DFT results

Q: What does r2SCAN+rVV10 on rescaled rev-vdW-DF2 geometries give for W in place of one Ti atom 0.2 Å below the TiN(100) surface (remark: the same calculation in rev-vdW-DF2 missed its lab check on pure metals)?
A: The formation energy of substitutional W on the Ti site (referenced to the elemental solids) is 3.69 eV and the E$_{segr}$ from a like site at 4.2 Å depth to this site (negative if exothermic) is -0.24 eV.